According to DFT-r2SCAN, tetragonal PrIrP [I41md, no. 109] has a volume of 20.2 Å³ per atom.
According to r2SCAN+U, a random mixed crystal of Zn0.75Mg0.25V2O4 [I41/a, no. 88] has a volume of 10.6 Å³ per atom.
At the DFT-r2SCAN level, a random mixed crystal of MgW0.1Mo0.9O4 [P2/c, no. 13] shows a volume of 10.9 Å³ per atom.
According to r2SCAN+U, beta-chromium arsenate has a volume of 11.2 Å³ per atom.
According to DFT-r2SCAN, monoclinic Ba5Ta2O9(O2) [C2/c, no. 15] has a volume of 16.2 Å³ per atom.
According to r2SCAN+rVV10, a random mixed crystal of Bi2Sb2Te3 [R-3m, no. 166] has a volume of 33.6 Å³ per atom.
According to DFT-r2SCAN, a random mixed crystal of CuIn0.5Rh0.5O2 [R-3m, no. 166] has a volume of 12.7 Å³ per atom.
According to DFT-r2SCAN, trigonal V2Mo7 [P-3m1, no. 164] has a volume of 15.1 Å³ per atom.
At the DFT-r2SCAN level, a random mixed crystal of Y0.208La1.792O3 [Ia-3, no. 206] shows a volume of 18.0 Å³ per atom.
According to r2SCAN+U, a random mixed crystal of YTi0.875V0.125O3 [Pnma, no. 62] has a volume of 11.6 Å³ per atom.
According to r2SCAN+rVV10, C24H20N2O10Pb2 [P-1] has a volume of 9.9 Å³ per atom.
According to DFT-r2SCAN, a random mixed crystal of Nb1.875Mo0.125O5 [C2/c, no. 15] has a volume of 12.0 Å³ per atom.